First-principles data

With r2SCAN+rVV10, we obtain for aniline adsorbed on amorphous SiO2 with 4.1 Si-CH3 groups/nm² (simulation cell cross-section 1.45 nm²) (remark: one patch of a glass that a learned potential made; the slab may have a lower form) an adsorption-induced change in cell dipole moment, positive with the positive end outward of -0.17 e Å, a zero-point energy (ZPE) contribution to the adsorption energy of 0.03 eV and an adsorption entropy from harmonic vibrational frequencies at 250 °C and 1 bar of -167 J/(mol K).
With r2SCAN+rVV10, we obtain for MoO2Br2 adsorbed on clean (111) surface of copper (simulation cell cross-section 0.88 nm²) an adsorption-induced change in cell dipole moment, positive with the positive end outward of -0.20 e Å, a work function change upon adsorption of 0.42 eV, a zero-point energy (ZPE) contribution to the adsorption energy of -0.01 eV and an adsorption entropy from harmonic vibrational frequencies at 250 °C and 1 bar of -178 J/(mol K).
With r2SCAN+rVV10, we obtain for butanethiol adsorbed on Cu2O(100) with 5.6 bridging OH per nm² (a model of copper's native oxide) (1.43 nm² cell) an adsorption-induced change in cell dipole moment, positive with the positive end outward of -0.02 e Å, a zero-point energy (ZPE) contribution to the adsorption energy of 0.03 eV and an adsorption entropy from harmonic vibrational frequencies at 250 °C and 1 bar of -175 J/(mol K).
Calculations on MoO2Cl2 adsorbed on Si(100)-(2×1) with two Cl per dimer, one on each dimer atom (simulation cell cross-section 1.18 nm²) with r2SCAN+rVV10 yield an adsorption-induced change in cell dipole moment, positive with the positive end outward of -0.21 e Å, a zero-point energy (ZPE) contribution to the adsorption energy of 0.01 eV and an adsorption entropy from harmonic vibrational frequencies at 250 °C and 1 bar of -157 J/(mol K).
With r2SCAN+rVV10, we obtain for (1-ethyl-1,4-cyclohexadiene)(ethylbenzene)ruthenium adsorbed on amorphous Al2O3 with 7.2 OH/nm² (simulation cell cross-section 1.11 nm²) (remark: one patch of a glass that a learned potential made; the slab has a lower form) an adsorption-induced change in cell dipole moment, positive with the positive end outward of 0.13 e Å, a zero-point energy (ZPE) contribution to the adsorption energy of 0.04 eV and an adsorption entropy from harmonic vibrational frequencies at 250 °C and 1 bar of -205 J/(mol K).
Calculations on hexamethyldisilazane adsorbed on a-Si3N4 surface bearing 4.3 NH2 groups and 4.3 NH groups per nm² (simulation cell cross-section 1.16 nm²) with r2SCAN+rVV10 (remark: one patch of a glass that a learned potential made; the slab has a lower form) yield an adsorption-induced change in cell dipole moment, positive with the positive end outward of -0.09 e Å, a zero-point energy (ZPE) contribution to the adsorption energy of 0.04 eV and an adsorption entropy from harmonic vibrational frequencies at 250 °C and 1 bar of -194 J/(mol K).
With r2SCAN+rVV10, we obtain for MoO2Cl2 adsorbed on amorphous TiO2 with 4.1 OH/nm² (simulation cell cross-section 1.46 nm²) (remark: one patch of a glass that a learned potential made) an adsorption-induced change in cell dipole moment, positive with the positive end outward of -0.37 e Å, a zero-point energy (ZPE) contribution to the adsorption energy of 0.07 eV and an adsorption entropy from harmonic vibrational frequencies at 250 °C and 1 bar of -201 J/(mol K).
Calculations on H2 adsorbed on a full inhibitor layer of trimethoxy(propyl)silane (bound by Si(nPr)(OMe)3 + H* → SiC5H13O2* + CH4O; 2.5 per nm²) on amorphous HfO2 with 6.7 OH/nm² (simulation cell cross-section 1.19 nm²) with r2SCAN+rVV10 (remark: one patch of a glass that a learned potential made; the reference surface relaxed to a lower form) yield an adsorption-induced change in cell dipole moment, positive with the positive end outward of 0.00 e Å, a zero-point energy (ZPE) contribution to the adsorption energy of 0.03 eV and an adsorption entropy from harmonic vibrational frequencies at 250 °C and 1 bar of -50 J/(mol K).
Calculations on 1-hexyne adsorbed on bare Mo(110) (1.12 nm² cell) with r2SCAN+rVV10 yield an adsorption-induced change in cell dipole moment, positive with the positive end outward of 0.47 e Å, a work function change upon adsorption of -0.79 eV, a zero-point energy (ZPE) contribution to the adsorption energy of -0.02 eV and an adsorption entropy from harmonic vibrational frequencies at 250 °C and 1 bar of -211 J/(mol K).
With r2SCAN+rVV10, we obtain for hexamethyldisilazane adsorbed on clean (110) surface of tungsten (simulation cell cross-section 1.13 nm²) an adsorption-induced change in cell dipole moment, positive with the positive end outward of 0.94 e Å, a work function change upon adsorption of -1.51 eV, a zero-point energy (ZPE) contribution to the adsorption energy of -0.02 eV and an adsorption entropy from harmonic vibrational frequencies at 250 °C and 1 bar of -220 J/(mol K).
With r2SCAN+rVV10, we obtain for HCOOH adsorbed on clean TiN(100) (simulation cell cross-section 1.16 nm²) an adsorption-induced change in cell dipole moment, positive with the positive end outward of 0.06 e Å, a work function change upon adsorption of -0.11 eV, a zero-point energy (ZPE) contribution to the adsorption energy of -0.03 eV and an adsorption entropy from harmonic vibrational frequencies at 250 °C and 1 bar of -169 J/(mol K).
Calculations on butanal adsorbed on bare Ru(0001) (1.01 nm² cell) with r2SCAN+rVV10 yield an adsorption-induced change in cell dipole moment, positive with the positive end outward of 0.43 e Å, a work function change upon adsorption of -0.79 eV, a zero-point energy (ZPE) contribution to the adsorption energy of -0.05 eV and an adsorption entropy from harmonic vibrational frequencies at 250 °C and 1 bar of -193 J/(mol K).